crystal; symmetry; case; functional; remark; formation enthalpy [eV/atom]
rhombohedral CuIr; R-3m; -; SevenNet-l3i5 (machine-learned potential); -; 0.13
ReTe2; Pa-3; -; DFT-LDA; doubtful: it includes the strain energy of another functional's geometry; 0.27
Ge2Si5C5; P3m1; -; rev-vdW-DF2; -; 0.51
IrNiSi; F-43m; -; DFT-LDA; -; -0.01
monoclinic HgS2Zn; Cm; -; r²SCAN; -; -0.56
hexagonal HfSe2Te2W; P-6m2; -; rev-vdW-DF2; -; -0.47
Sr2TiBiO6; Fm-3m; -; SevenNet-0 (machine-learned potential); -; -2.41
cubic AuCs2F6Pt; Fm-3m; -; revPBE; doubtful: it includes the strain energy of another functional's geometry; -1.64
orthorhombic AlGaP3Tl; Imm2; -; GGA-PBE; -; -0.25
orthorhombic NbP2Ta; Pmm2; Pmm2 ordering, 38% unlike pairs; GGA-PBE; -; -1.01
rhombohedral Co3Pd3Sn2; R3m; -; DFT-LDA; -; -0.11
AsSbSeTe2; Cm; -; rev-vdW-DF2; doubtful: it includes the strain energy of another functional's geometry; -0.10
TaHfC2; P4/mmm; -; r²SCAN; doubtful: it includes the strain energy of another functional's geometry; -0.95
Ir2NbMoO8; Pm; -; r²SCAN; doubtful: it includes the strain energy of another functional's geometry; -1.68
ReMoTe4; P-6m2; -; DFT-LDA; doubtful: it includes the strain energy of another functional's geometry; -0.04
rhombohedral Al2GaInS6; R3; -; SevenNet-l3i5 (machine-learned potential); -; -0.75
Nb3AsP2; Cm; Cm order with 50% unlike pairs; DFT-LDA; doubtful: it includes the strain energy of another functional's geometry; -0.99
VAsF; P3m1; -; PBE+D2; doubtful: it includes the strain energy of another functional's geometry; -1.15
tetragonal Ag2Cd3Cu7; P-4m2; -; PET-OMat-S (machine-learned potential); -; 0.07
orthorhombic BST50; Amm2; -; SevenNet-0 (machine-learned potential); -; -3.16
ZnSCl; P21/m; -; DFT-LDA; doubtful: it includes the strain energy of another functional's geometry; -0.82
trigonal Ga4SSeTe2; P3m1; -; PBE+D3(BJ); -; -0.43
tetragonal HfO4Sn; P-4m2; -; r²SCAN; -; -2.83
tetragonal Hf3O6Sr; P4/mmm; -; GGA-PBE; doubtful: it includes the strain energy of another functional's geometry; -2.75